a free-standing (001) film of 2 cation layers cut from polar orthorhombic (Pca21) HfO2, polar axis c, with 2 H2O taken up on each face per 26 Å² cell, faces named by its polarization as cut / LDA on r2SCAN+rVV10 geometries (remark: not checked against measurements; the film left that phase as it relaxed, and what it became depends on the search; sensitive to the arrangement of H) / vacuum-level shift on going from the negatively to the positively polarised face: 0.00 eV
Pca2_1 Hf0.5Zr0.5O2 (101) slab in vacuum (5 cation layers), polar axis c, Hf and Zr in alternate planes, bare / LDA on r2SCAN+rVV10 geometries (remark: not checked against measurements; it may have no barrier to the lower form; only metastable) / vacuum-level shift on going from the negatively to the positively polarised face: -0.95 eV
Pca2_1 ZrO2 (111) slab in vacuum (5 cation layers), polar axis c, with 3 NH3 taken up on each face per 46 Å² cell / r2SCAN on r2SCAN+rVV10 geometries (remark: not checked against measurements; sensitive to the arrangement of H) / vacuum-level shift on going from the negatively to the positively polarised face: -1.32 eV